Calculated properties

* CuHfSn [P63mc]: r2SCAN resistivity from phonons at 300 K (in the basal plane) 62.88 μΩ cm, resistivity from phonons at 300 K (along c) 16.00 μΩ cm, electron-phonon coupling constant λ 0.287, electrons' mean free path at 300 K 7.731 nm
* Ti2P [P-62m]: PBEsol resistivity from phonons at 300 K (in the basal plane) 144.1 μΩ cm, resistivity from phonons at 300 K (along c) 185.1 μΩ cm, electron-phonon coupling constant λ 0.598, electrons' mean free path at 300 K 1.930 nm
* MgIn₂ [R32, rhombohedral]: r2SCAN resistivity from phonons at 300 K (in the basal plane) 12.77 μΩ cm, resistivity from phonons at 300 K (along c) 12.24 μΩ cm, electron-phonon coupling constant λ 0.931, electrons' mean free path at 300 K 7.199 nm
* SrNiRuGe2 [I-4m2]: r2SCAN resistivity from phonons at 300 K (in the basal plane) 23.32 μΩ cm, resistivity from phonons at 300 K (along c) 15.23 μΩ cm, electron-phonon coupling constant λ 0.225, electrons' mean free path at 300 K 10.99 nm